crystal & case & method & remark & smallest distance between an tungsten atom and any molybdenum atom [angstrom] & closest W-W approach [angstrom] & Q_Bader of solute W [e] & change in grain boundary normal expansion with respect to the clean boundary [angstrom] \\
\hline
W at the Σ3 (110) twist grain boundary in bcc Mo & substituting for Mo, 4.75 solute atoms per nm² & r2SCAN & the solute's site lies off the boundary plane & 2.72 & 2.73 & -0.12 & 0.01 \\